First-principles data

hexagonal ScZrNi4Ga2 (P-6m2) was studied in r²SCAN, where its volume equals 14.3 Å3/atom.

Within PBEsol, Sr2Mg3O5 (Immm) is found to have a formation enthalpy of -2.63 eV per atom.